First-principles data

PET-OMat-S (machine-learned potential) run on cubic zinc dioxide, Pb-for-Zn substitution, 1 in 16 finished: substitution energy E_sub = 1.66 eV
r2SCAN meta-GGA run on cubic InCu4Sc in F-43m, Zn-for-Cu substitution, 1 in 16 finished: substitution energy E_sub = 0.18 eV
DFT (PBEsol) run on monoclinic AgPdS4 in P2/c finished: average DOS within approximately ±0.4 eV of the Fermi level = 0.502 states/eV per atom
HSE06+D3(BJ) run on monoclinic NiPdTaTe3 in P21/m, two-dimensional (2D) nanosheet, 1 layer finished: theoretical bandgap = 0.00 eV
MACE-MPA-0 (machine-learned potential) run on monoclinic BiAg5Ba2S6 in C2/m finished: Hill shear modulus = 19.57 GPa, VRH-averaged elastic modulus E = 52.18 GPa, ν (Hill average) = 0.333
r2SCAN meta-GGA run on CaF2-type platinum dialuminide, Mg-for-Pt substitution, 1 in 8 finished: average DOS within approximately ±0.4 eV of the Fermi level = 0.373 states/eV per atom
DFT-LDA run on triclinic ordered HfS0.8Se1.2 in P-1, Te-for-S substitution (site 2 of 2), 1 in 8 (remark: doubtful: it includes the strain energy of another functional's geometry) finished: substitution energy E_sub = 1.46 eV
DFT (PBEsol) run on tetragonal RhNb in P4/mmm, Cu-for-Rh substitution, 1 in 16 (remark: doubtful) finished: substitution energy E_sub = 0.91 eV